DFT results

optB86b-vdW gives the CaZn2Sb2 (10-11) surface (P-3m1, #164) (13.8 Å thick film) (remark: doubtful: it includes the strain energy of another functional's geometry) a surface energy of 0.5 J/m².
r2SCAN predicts that the NiCu6 (100) surface (C2/m, #12) (12.4 Å thick film) has a N(E) within ~0.2 eV of EF of 0.412 states/eV per atom.
r2SCAN+D3(BJ) predicts that a two-dimensional crystal of anti-litharge CuI (5 ML) has an E_vac − E_VBM of 4.8 eV. Measurements on CuI (F-43m) find an ionisation energy of 6 eV (photoemission threshold).
MACE-MPA-0 (machine-learned potential) gives Si replacing Ga (SiGa) (6-fold site) in α-Ga4GeO8 (1-in-8 replacement) a substitution energy E_sub of -1.5 eV.